| Crystal | Space group | Functional | Result |
|---|---|---|---|
| Sc₆IrAs₂ | P6̄2m | DFT (r2SCAN) | density of states at the Fermi level 0.50 per eV per atom |
| MnGa₂PoO₈ | Cmmm | DFT (r2SCAN) | electron mass parallel to the a-axis 0.35 mₑ; c-axis electron effective mass 0.40 mₑ; electron effective mass along b 0.40 mₑ |
| K₃Ti₂Br₉ | P2₁ | hybrid DFT (HSE06) | theoretical VBM–CBM gap 2.57 eV |
| CoRuIr2O8 | Cmmm | r²SCAN+U | size of the spin moment per cobalt atom with spin-orbit interaction included 2.43 μ_B; size of the spin moment per ruthenium atom with spin-orbit interaction included 0.81 μ_B |